Computed values

* Hf3ZrO2S2 in P3m1: PBEsol formation energy per atom -1.88 eV per atom
* Pt2NaS3 in R-3m: LDA formation energy per atom -0.71 eV per atom
* MnAuPt6 in Fm-3m: SCAN+rVV10 (remark: not the ground state) formation energy per atom -0.22 eV per atom
* W4Ag in I4/m: r2SCAN+SOC formation energy per atom 0.52 eV per atom
* PbCdBr2I2 in C2/m: r2SCAN+D3(BJ) formation energy per atom -1.09 eV per atom
* YHI2 in P63/mmc: HSE06+D3(BJ) (remark: doubtful: it includes the strain energy of another functional's geometry) formation energy per atom -1.66 eV per atom
* PdV3Ti2 in R-3m: AM05 formation energy per atom -0.17 eV per atom
* VTi2Si2 in P4/mbm: LDA formation energy per atom -0.77 eV per atom